gaseous InMe3(OH2), name: aquatrimethylindium / ωB97X-D3(BJ) / largest C–In–O bond angle: 99 degrees